{"compound": "C", "space_group": "Fd-3m", "system": "Sc on C's site, charge +1, no free-carrier scattering, 1e20 defects/cm³", "method": "PBEsol (partly with r²SCAN force constants) + T-matrix and Boltzmann transport", "remark": "the same calculation in r2SCAN missed its lab check on dopants that give free carriers; rough, as its electronic state depends on the k-points; rough, as it relaxed to another structure than r2SCAN's; that move may be an artifact of one k-point; rough, as its distortion may be an artifact of one k-point", "suppression of the phonon thermal conductivity at 300 K [%]": 80, "thermal resistivity increment ΔW (300 K) [m K/kW]": 1.8}
{"compound": "cubic In2O3", "system": "Mo substitutional on In (MoIn), 1 × 10²⁰ cm⁻³ defects in the +3 charge state on C2 indium sites, excluding phonon scattering by free carriers", "method": "HSE06 (partly with r²SCAN force constants) + T-matrix and Boltzmann transport", "remark": "the same calculation in r2SCAN missed its lab check on dopants that give free carriers; the defect's scattering is probably a little low", "suppression of the phonon thermal conductivity at 300 K [%]": 20, "thermal resistivity increment ΔW (300 K) [m K/kW]": 19}
{"compound": "wurtzite AlN", "space_group": "P6_3mc", "system": "Mn substitutional on Al (MnAl), defect conc. 1E20/cm3, q = -1, 5 unpaired e⁻, directional avg., excl. free-carrier scattering", "method": "PBEsol (partly with r²SCAN force constants) + T-matrix and Boltzmann transport", "remark": "the same calculation in r2SCAN missed its lab check on dopants that give free carriers; the defect's scattering is probably a little low; leaves out scattering by the defect's spin or reorientation", "suppression of the phonon thermal conductivity at 300 K [%]": 50, "thermal resistivity increment ΔW (300 K) [m K/kW]": 3.3}
{"compound": "corundum (Al2O3)", "system": "Cr substitutional on Al (CrAl), 1×10^20 uncharged defects per cm³, each with 3 unpaired electrons, mean over directions", "method": "r²SCAN + T-matrix and Boltzmann transport", "remark": "this method missed its lab check; leaves out scattering by the defect's spin or reorientation", "suppression of the phonon thermal conductivity at 300 K [%]": 5.9, "thermal resistivity increment ΔW (300 K) [m K/kW]": 1.6}
{"compound": "zincblende InAs", "system": "P substitutional on As (PAs), neutral defects at 1e20 cm⁻³", "method": "HSE06 (partly with r²SCAN force constants) + T-matrix and Boltzmann transport", "remark": "the same calculation in r2SCAN missed its lab check", "suppression of the phonon thermal conductivity at 300 K [%]": 8.9, "thermal resistivity increment ΔW (300 K) [m K/kW]": 3.6}
{"compound": "ZnInGaO4", "space_group": "R3m", "system": "Fe on Ga's site, ordered model, charge +1, 4 unpaired electrons, no free-carrier scattering, 1e20 defects/cm³, averaged over directions", "method": "PBEsol (partly with r²SCAN force constants) + T-matrix and Boltzmann transport", "remark": "the same calculation in r2SCAN missed its lab check on dopants that give free carriers; the defect's scattering is probably a little low; leaves out scattering by the defect's spin or reorientation; the change in the bonds probably reaches beyond the atoms calculated; the real, disordered material conducts heat much less well; probably a little high, from the phonon mesh", "suppression of the phonon thermal conductivity at 300 K [%]": 3.7, "thermal resistivity increment ΔW (300 K) [m K/kW]": 1.7}
{"compound": "monoclinic HfO2", "space_group": "P21/c", "system": "La on Hf's site, charge -1, no free-carrier scattering, 1e20 defects/cm³, averaged over directions", "method": "r²SCAN + T-matrix and Boltzmann transport", "remark": "this method missed its lab check on dopants that give free carriers; the defect's scattering is probably a little low; the host's anharmonic force constants fit less well than usual", "suppression of the phonon thermal conductivity at 300 K [%]": 17, "thermal resistivity increment ΔW (300 K) [m K/kW]": 15}
{"compound": "zincblende InP", "system": "Cu substitutional on In (CuIn), 1×10²⁰ cm⁻³ of defects in the -2 charge state, neglecting phonon-carrier scattering", "method": "HSE06 (partly with r²SCAN force constants) + T-matrix and Boltzmann transport", "remark": "the same calculation in r2SCAN missed its lab check on dopants that give free carriers; the defect's scattering is probably a little low; the change in the bonds probably reaches beyond the atoms calculated", "suppression of the phonon thermal conductivity at 300 K [%]": 37, "thermal resistivity increment ΔW (300 K) [m K/kW]": 8.2}